## Sn2SrBaF12 [R-3m]
mBEEF results
remark: doubtful
directional harmonic mean hole mass ⟨1/mh*⟩⁻¹: 3.461 m0

## Bi2SrO6 [P-31m], Na atom occupying a Bi lattice site, substituted fraction x = 1/6
r2SCAN results
unit-cell edge length a: 5.686 Å
c-axis length: 5.228 Å
average bond length at the dopant site (6 nearest neighbors): 2.299 Å
lattice volume change on a per-atom basis: 0.938 %

## BiSb3Se4Te2 [Cm], S atom occupying a Se lattice site (site 2 of 4), substituted fraction x = 1/12
HSE06+D3(BJ) results
calculated width of the largest electronic gap close to EF: 0.675 eV
calculated occupied-unoccupied gap: 0.675 eV

## Pd4RhSc5 [P4/mmm], (101) facet, t_film = 12.8 Å
PBEsol results
work function φ: 3.7 eV

## Mn2WSi [P4/mmm], neutral W vacancy, 32-atom supercell
OFR2 results
remark: doubtful
total magnetic moment per cell: 6.094 μ_B

## GaAl2Ag3S6 [P31m]
TPSS results
remark: doubtful: this method may have relaxed the cell to another structure than the given one
E_mix (ref. AgAlS2 and AgGaS2, both P3m1): 0.265 meV/atom

## Ta8Pt [I4/mmm]
PET-OMat-S (machine-learned potential) results
remark: without LO-TO splitting
highest optical phonon frequency at Γ: 170 1/cm

## Nb2TiSnS8 [C2], freestanding sheet, 1 layer thick
BEEF-vdW results
work function φ: 5.8 eV

## CoIn2 [Fddd], (010) surface, 9.4 Å film
PET-OMat-S (machine-learned potential) results
surface energy σ: 0.7 J m⁻²

## AlGaNAs [Pmn2_1], (100) facet, t_film = 3.5 Å
HSE06 results
calculated electronic band gap: 2.8 eV

## Cu2LiKCl4 [I222]
HSE06 results
unit-cell edge length a: 6.474 Å
b: 7.598 Å
c-axis length: 8.196 Å
theoretical density: 2.594 g/cm^3
avg. NN distance rNN: 2.327 Å
separation of the closest pair of atoms: 2.148 Å

## Ni3CoGe4 [Pm], neutral Ge vacancy (site 3 of 4), 32-atom supercell
PBEsol results
density of states N(E) averaged over approximately EF ± 0.4 eV: 0.450 states/eV per atom

## Pt3S2Te3Se, freestanding sheet
HSE06 results
calculated electronic band gap: 0.9 eV

## RhMnAs [P6_3mc], neutral antisite As on the Mn sublattice, relative to the pure elements, supercell of 36 atoms
MACE-MPA-0 (machine-learned potential) results
formation energy: 1.0 eV

## Ga6NP3As2 [Pm], Hg atom occupying a Ga lattice site (site 5 of 6), substituted fraction x = 1/12
r²SCAN+D3(BJ) results
substitution energy E_sub: 1.4 eV

## ScRuGa [P-62m]
r2SCAN results
unit-cell edge length a: 7.128 Å
c-axis length: 3.314 Å

## AgPt5 [P4/mmm], (110) facet, t_film = 7.8 Å
MS-PBEl results
remark: doubtful
density of states N(E) averaged over approximately EF ± 0.2 eV: 1.419 states/eV per atom

## α-Fe2O3, (11-20) facet, t_film = 7.0 Å
PBEsol results
calculated electronic band gap: 0.0 eV
measured: bulk Fe2O3 (hematite, R-3c): band gap 2.2 eV (direct)

## Bi2FeZr3Hf3 [P31m], Ti atom occupying a Zr lattice site, substituted fraction x = 1/9
HSE06 results
density of states N(E) averaged over approximately EF ± 0.4 eV: 0.486 states/eV per atom

## Al4Pd5Ta [P4/mmm], (110) facet, t_film = 8.4 Å
HSE06 results
work function φ: 4.7 eV

## ReMo3S7Te [Pm], neutral Mo vacancy (next to 4 S and 2 Te), 24-atom supercell
r²SCAN+D3(BJ) results
density of states N(E) averaged over approximately EF ± 0.4 eV: 0.498 states/eV per atom
spin polarisation near the Fermi level: 4.55 %
total magnetic moment per cell: 0.738 μ_B
highest spin moment of any atom: 0.380 μ_B

## ZnZr2N [R-3m]
vdW-DF-cx results
remark: doubtful: it includes the strain energy of another functional's geometry
E_form: -1.2 eV/atom

## PbSnSr4S6 [C2]
LAK results
strong-absorption onset (α = 10 μm⁻¹): 2.907 eV
589 nm reflectivity: 21.49 %
n(589 nm): 2.729
optical constant k at λ = 589 nm: 0.000
n(193 nm): 1.586
optical constant k at λ = 193 nm: 1.422

## Au2GeBi2 [P-1], (100) facet, t_film = 7.9 Å
HSE12s results
density of states N(E) averaged over approximately EF ± 0.2 eV: 0.309 states/eV per atom